Simulation summary

1. Hf3Fe3Ga2Ge (space group P-62m): r2SCAN meta-GGA shear modulus 79 GPa, Young's modulus 198 GPa